First-principles data

When SrCaCuSb2 (Cmc2_1) is calculated with r2SCAN+rVV10, the electronic DOS at the Fermi energy is 0.53 per eV per atom.
When TaVMoFe (F-43m) is calculated with r2SCAN, the electronic DOS at the Fermi energy is 0.57 per eV per atom.
We ran r2SCAN on HfTiW (Imma) and found that its electronic DOS at the Fermi energy is 1.57 per eV per atom.
We ran r2SCAN on Ba6RhPtAg2 (P2_1/c) and found that its electronic DOS at the Fermi energy is 0.70 per eV per atom.
When MnAuSn2 (P-3m1) is calculated with r2SCAN, the electronic DOS at the Fermi energy is 0.36 per eV per atom.
We ran r2SCAN on Zr4NiAg (P4/mcc) and found that its electronic DOS at the Fermi energy is 1.04 per eV per atom.
When Ca4NiSn8 (Pmm2) is calculated with r2SCAN, the electronic DOS at the Fermi energy is 0.49 per eV per atom.
When Rh4ZnAl3 (Pmmm) is calculated with r2SCAN, the electronic DOS at the Fermi energy is 0.18 per eV per atom.